Computed values

When rhombohedral K1 N6 Zr5 in No. 166 is calculated with r2SCAN, the bulk modulus is 182 GPa.

We ran r2SCAN on ZrBeBC in P-3m1 and found that its net magnetic moment is 0.0 μB/atom.

We ran HSE06 on T2-MgAl2C2 and found that its calculated band gap is 2.5 eV.

We ran r²SCAN+rVV10 on the (011) surface of orthorhombic Al3 P3 Si10 in No. 25 (remark: may be polar) and found that its surface energy is 1.5 J/m2.

We ran HSEsol on orthorhombic Ca1 Mg1 Mn2 O4 in No. 31 and found that its largest atomic moment is 3.96 μB, its magnetisation is 0.00 T and its lead of parallel spins over the best other order is -96 meV per magnetic atom.

When the (1-10) surface of triclinic Ag3 Cu1 Si2 Te6 in No. 1 is calculated with r²SCAN+rVV10, the surface energy is 0.4 J/m2.

When orthorhombic Ge1 Ni6 O8 in No. 65 is calculated with r²SCAN+U+rVV10, the largest atomic moment is 1.68 μB, the magnetisation is 0.00 T and the lead of parallel spins over the best other order is -78.9 meV per magnetic atom.

We ran r²SCAN+rVV10 on rhombohedral Ba3 Ge2 La2 Se4 in No. 166 and found that its shear modulus is 25 GPa and its Young's modulus is 64 GPa.